Computed values

compound, symmetry, case, theory, remark, result
K3In4Bi4, I4/mmm, -, DFT-LDA, -, enthalpy of formation -0.25 eV atom⁻¹
CaLaFeSbO6, P1, -, r2SCAN+U, -, highest magnetic moment on any atom 3.43 μB; spontaneous magnetization 0.00 T; energetic preference for ferromagnetism over the lowest-lying alternative ordering -9 meV per magnetic atom
ZnCuAgSiTe₄, I4̄, -, HSE06 hybrid DFT, -, computed E_gap 0.95 eV
GaBiTeO₆, P312, -, r2SCAN meta-GGA, -, Debye sound velocity 3.39 km/s; max. P-wave velocity V_P over all directions 6.48 km/s; minimum acoustic velocity v_min over all propagation directions 2.55 km/s; acoustic impedance Z (polycrystal) 41.8 MRayl; Cahill minimum thermal conductivity κ_min at 300 K 1.05 W/m·K
Mo₇Nb, Fm3̄m, (210) slab, r2SCAN meta-GGA, -, surface energy per unit area 1.82 J/m^2
Ca₂BiO₆As, Cmc2₁, -, perturbation theory (r2SCAN), -, optical dielectric constant (AMSET input) 3.5
Ga₂CuAsTe₂, I4̄m2, temperature: 300, "Boltzmann equation in PET-MAD, on a structure that the potential relaxed and DFT didn't", -, "relative weight of the Wigner coherence term in κ_lat at 300 K (BTE with an ML interatomic potential) 0.53 %; four-phonon scattering fraction for heat-carrying phonons at 300 K (BTE, MLIP) 13.4 %; mean free path above which phonons carry half of the heat at 300 K (Boltzmann transport, machine-learned potential) 117.8 nm; κ_lat (a axis, 300 K, MLIP-BTE) 14.00 W/m·K; MLIP-based phonon thermal conductivity in the b direction at 300 K from Boltzmann transport theory 14.00 W/m·K; lattice thermal conductivity κ_L in the c direction at 300 K from the phonon BTE with a machine learning interatomic potential 9.21 W/m·K"
Cu2InAlTe4, I-4, -, r2SCAN+rVV10, -, "phonon thermal conductivity κ_ph in the direction where it is highest, from the Boltzmann equation with r2SCAN at 300 K 8.50 W/m·K; increase in lattice thermal conductivity on isotopic purification at 300 K (dispersion-corrected r2SCAN) 1.49 %"
Sm2MgSe4, Fd-3m, -, r2SCAN meta-GGA, -, mass per unit volume 5.17 g/cm³; decomposition energy ΔE_d (compound minus competing phases) 35 meV/atom
Y₄P₂Cl₃, P3̄m1, -, linear response in PBEsol, -, electron-phonon coupling parameter λ_el-ph 0.46
Zn₂SiTe₄, I4̄, -, HSE06 with spin-orbit coupling, -, "bandgap calculated using HSE06 with SOC 1.17 eV; E_inv (HSE06, negative for inverted bands) 1.55 eV; topological gap (HSE06) 0.00 eV"
PtIr₇, Fm3̄m, -, r2SCAN+rVV10, -, cell volume per atom 14.2 Å³ per atom
rock-salt HfN, Fm-3m, -, r2SCAN meta-GGA, -, "signed spin polarisation of the current (majority +, minority −) 0.00 %; minimum plasma energy ħω_p over all directions 9.34 eV; maximum plasma frequency over all directions 9.34 eV; bulk resistivity times mean free path, ρ_0λ 6.6 10⁻¹⁶ Ω m²; best-axis resistivity scaling figure of merit ρ_0 × λ 6.6 10⁻¹⁶ Ω m²; ρλ along the worst axis 6.6 10⁻¹⁶ Ω m²"
MgSr₂Ge₃, Pnma, -, r2SCAN meta-GGA, -, enthalpy of formation -0.55 eV atom⁻¹
CrMgSrF₇, P2₁/c, temperature: 300, "Boltzmann equation in PET-OMat, on a structure that the potential relaxed and DFT didn't", without scattering by spins, MLIP-based phonon thermal conductivity in the b direction at 300 K from Boltzmann transport theory 1.04 W/m·K; lattice thermal conductivity κ_L in the c direction at 300 K from the phonon BTE with a machine learning interatomic potential 1.04 W/m·K
Sc5Se4S, R-3m, spin-orbit: if heavy, "phonons alone in r2SCAN, at 300 K", -, resistivity due to electron-phonon scattering at 300 K 64.52 μΩ cm; conduction-electron mean free path at 300 K calculated with r2SCAN plus any correction for spin-orbit interaction 2.1 nm